We ran RPBE on rescaled PBEsol geometries on a single B-step kink (close-packed step, triangular microfacet) on (111) of Pt (Fm-3m, no. 225) (modeled as a stepped and kinked (17 19 9) surface, not reconstructed, inter-kink distance = 12.5 Å, terrace width = 8.0 Å) (remark: the same calculation in r2SCAN+rVV10 missed its lab check; not converged with the slab's thickness or the k-mesh) and found that its formation energy per kink is 261 meV, its estimated mean kink–kink distance for noninteracting thermal kinks at T = 25 °C is 3500 nm, its estimated mean kink–kink distance for noninteracting thermal kinks at T = 200 °C is 83 nm and its estimated mean kink–kink distance for noninteracting thermal kinks at T = 400 °C is 13 nm.
When a kink in the B step (close-packed, with a triangular microfacet) on the (111) surface of Co (Fm-3m) (unreconstructed, from the vicinal (13 15 7) surface with kinks 8.6 Å apart and terraces 7.1 Å wide) is calculated with LDA on rescaled PBEsol geometries (remark: the same calculation in r2SCAN+rVV10 missed its lab check), the formation energy per kink is 287 meV, the estimated mean kink–kink distance for noninteracting thermal kinks at T = 25 °C is 8600 nm, the estimated mean kink–kink distance for noninteracting thermal kinks at T = 200 °C is 140 nm and the estimated mean kink–kink distance for noninteracting thermal kinks at T = 400 °C is 17 nm.
We ran LDA on rescaled PBEsol geometries on a single B-step kink (close-packed step, triangular microfacet) on (111) of Rh (Fm-3m, no. 225) (modeled as a stepped and kinked (17 19 9) surface, not reconstructed, inter-kink distance = 12.0 Å, terrace width = 7.7 Å) (remark: the same calculation in r2SCAN+rVV10 missed its lab check) and found that its formation energy per kink is 300 meV, its estimated mean kink–kink distance for noninteracting thermal kinks at T = 25 °C is 16000 nm, its estimated mean kink–kink distance for noninteracting thermal kinks at T = 200 °C is 210 nm and its estimated mean kink–kink distance for noninteracting thermal kinks at T = 400 °C is 24 nm.